DFT results

Formula	Space group	Functional	B0 [GPa]
tetragonal Ta-Mo-W-Al compound TaMo₃W₂Al₂	No. 107	HSE06	239